DFT results

Calculations on ZrRh₅Ga₄ (P4/mmm) with r2SCAN meta-GGA (remark: metallic, and in good metals electrons carry most of the heat) yield a bulk over shear modulus of 2.52, a longitudinal sound speed of 5.52 km/s, a transverse sound speed of 2.81 km/s, a mean sound speed of 3.15 km/s, a Debye temperature of 386 K and a minimum lattice thermal conductivity of 1.1 W/(m K).

With r2SCAN+rVV10, we obtain for BaTi₄Te₈ (R-3m) (remark: metallic, and in good metals electrons carry most of the heat) a bulk over shear modulus of 1.74, a longitudinal sound speed of 3.10 km/s, a transverse sound speed of 1.77 km/s, a mean sound speed of 1.96 km/s, a Debye temperature of 182 K and a minimum lattice thermal conductivity of 0.36 W/(m K).

With r2SCAN+rVV10, we obtain for CaY₄Sb₅ (Immm) (remark: metallic, and in good metals electrons carry most of the heat) a bulk over shear modulus of 1.91, a longitudinal sound speed of 4.26 km/s, a transverse sound speed of 2.37 km/s, a mean sound speed of 2.64 km/s, a Debye temperature of 253 K and a minimum lattice thermal conductivity of 0.52 W/(m K).

With r2SCAN meta-GGA, we obtain for D019 MoCo₃ (P6₃/mmc) (remark: metallic, and in good metals electrons carry most of the heat) a bulk over shear modulus of 1.91, a longitudinal sound speed of 6.31 km/s, a transverse sound speed of 3.51 km/s, a mean sound speed of 3.90 km/s, a Debye temperature of 515 K and a minimum lattice thermal conductivity of 1.5 W/(m K).

With r2SCAN+rVV10, we obtain for Ba₂AgN (R3m) a bulk over shear modulus of 2.55, a longitudinal sound speed of 3.01 km/s, a transverse sound speed of 1.53 km/s, a mean sound speed of 1.71 km/s, a Debye temperature of 167 K and a minimum lattice thermal conductivity of 0.36 W/(m K).

Calculations on Y₅Mg₁₃Cu₅ (Cmcm) with r2SCAN meta-GGA (remark: metallic, and in good metals electrons carry most of the heat) yield a bulk over shear modulus of 2.15, a longitudinal sound speed of 4.89 km/s, a transverse sound speed of 2.62 km/s, a mean sound speed of 2.92 km/s, a Debye temperature of 312 K and a minimum lattice thermal conductivity of 0.72 W/(m K).

With r2SCAN meta-GGA, we obtain for Hf₂CuZn₃ (Pmm2) (remark: metallic, and in good metals electrons carry most of the heat) a bulk over shear modulus of 1.85, a longitudinal sound speed of 4.53 km/s, a transverse sound speed of 2.54 km/s, a mean sound speed of 2.83 km/s, a Debye temperature of 333 K and a minimum lattice thermal conductivity of 0.84 W/(m K).

With r2SCAN meta-GGA, we obtain for Cs₃AsO₄ (cesium arsenate) (Pnma) a bulk over shear modulus of 2.42, a longitudinal sound speed of 3.16 km/s, a transverse sound speed of 1.63 km/s, a mean sound speed of 1.83 km/s, a Debye temperature of 190 K and a minimum lattice thermal conductivity of 0.44 W/(m K).